Calculated properties

ωB97X-D3(BJ) run on gaseous Nb(OEt)4⁻, singlet, anion of: tetraethoxoniobium finished: shortest Nb-O distance (center to ligand) = 1.947 Å, longest Nb-O distance (center to ligand) = 1.974 Å, smallest O-Nb-O angle = 88 degrees, largest O-Nb-O angle = 170 degrees
r2SCAN+rVV10 run on Fe_W + H adatom pair in a suspended 2H-WSe₂ monolayer (remark: the same atoms are lower as another defect; such values missed their lab check) finished: transition level above valence band (+1/0) = 0.25 eV, transition level below conduction band (+1/0) = 1.45 eV, transition level relative to the vacuum level (+1/0) = -5.09 eV, transition level above valence band (0/-1) = 1.11 eV, transition level below conduction band (0/-1) = 0.59 eV, transition level relative to the vacuum level (0/-1) = -4.24 eV
LAK on r2SCAN geometries run on amorphous mixed oxide of indium, gallium and zinc in the atomic proportions 2:1:2, hydroxyl's H at an O vacancy holding two H (charge +2) (remark: such values missed their lab check, which had only other elements; a learned potential made the glass; some sites aren't minima in HSE06) finished: size of the quadrupole coupling C_Q of ²H (mean over 4 sites) = 0.194 MHz, size of the quadrupole coupling C_Q of ²H (lowest of 4 sites) = 0.149 MHz, size of the quadrupole coupling C_Q of ²H (highest of 4 sites) = 0.234 MHz, scatter (1σ) of the size of the quadrupole coupling C_Q of ²H (over 4 sites) = 0.038 MHz
r2SCAN+rVV10 run on B-substituted AlN in the layered hexagonal phase, kept flat, with B at 16.7% cation-site occupancy, film constrained in plane to the (0001) net of the wurtzite phase, equibiaxial strain -2%, alloy modeled by one Al₄₀B₈N₄₈ SQS (remark: not checked against measurements) finished: energy relative to the wurtzite film = 440.0 meV per formula unit